{"formula": "Sr2Nb5O9", "sg": "P4/mmm", "xc": "r2SCAN", "density [g cm⁻³]": 6.28, "energy relative to competing phases [meV/atom]": 17, "cohesive energy (E_coh) [eV/atom]": 6.62, "density of states at the Fermi level [per eV per atom]": 0.15}
{"formula": "hexagonal Sb₂Te", "xc": "r2SCAN+rVV10", "density [g cm⁻³]": 6.46, "cohesive energy (E_coh) [eV/atom]": 2.77, "density of states at the Fermi level [per eV per atom]": 0.05}
{"formula": "EuPtTiTe5", "sg": "Cmmm", "xc": "r2SCAN", "density [g cm⁻³]": 6.29, "energy relative to competing phases [meV/atom]": 303, "cohesive energy (E_coh) [eV/atom]": 3.65, "density of states at the Fermi level [per eV per atom]": 0.63}
{"formula": "monoclinic Bi₄Co₃IO₁₄", "sg": "Cm, #8", "xc": "r2SCAN+U", "density [g cm⁻³]": 7.90, "energy relative to competing phases [meV/atom]": 87}
{"formula": "monoclinic InMo₂N₅Th", "sg": "Pm, #6", "xc": "r2SCAN", "density [g cm⁻³]": 8.76, "energy relative to competing phases [meV/atom]": 137, "cohesive energy (E_coh) [eV/atom]": 5.57, "density of states at the Fermi level [per eV per atom]": 0.11}
{"formula": "monoclinic Te₃ZnZr", "sg": "C2/m, #12", "xc": "r2SCAN+rVV10", "density [g cm⁻³]": 5.85, "energy relative to competing phases [meV/atom]": 116, "cohesive energy (E_coh) [eV/atom]": 3.77, "density of states at the Fermi level [per eV per atom]": 0.04}
{"formula": "monoclinic LiNiPO₄ (lithium nickel phosphate)", "sg": "Cc, #9", "xc": "r2SCAN+U", "density [g cm⁻³]": 3.75}
{"formula": "tetragonal O₈SiTi₃", "sg": "P-42₁m, #113", "xc": "r2SCAN+U", "density [g cm⁻³]": 4.25}
{"formula": "Mn4Co8Si2AsP", "sg": "P4/mmm", "xc": "r2SCAN", "density [g cm⁻³]": 7.99, "energy relative to competing phases [meV/atom]": 42, "cohesive energy (E_coh) [eV/atom]": 4.53, "density of states at the Fermi level [per eV per atom]": 0.22}
{"formula": "Mn4Si7", "sg": "P-4c2", "case": "no spin", "experiment": "Mn4Si7 (tetragonal Mn4Si7 type, P-4c2): density 5.186 g/cm³", "xc": "r2SCAN", "density [g cm⁻³]": 5.42, "cohesive energy (E_coh) [eV/atom]": 4.38}
{"formula": "Sr4Sn5W2O12", "sg": "R-3", "case": "no spin", "xc": "r2SCAN", "density [g cm⁻³]": 6.04, "cohesive energy (E_coh) [eV/atom]": 5.36, "density of states at the Fermi level [per eV per atom]": 0.12}
{"formula": "BiNbO3", "sg": "P21/c", "xc": "r2SCAN+rVV10", "density [g cm⁻³]": 7.42, "energy relative to competing phases [meV/atom]": 54, "cohesive energy (E_coh) [eV/atom]": 5.83, "density of states at the Fermi level [per eV per atom]": 0.04}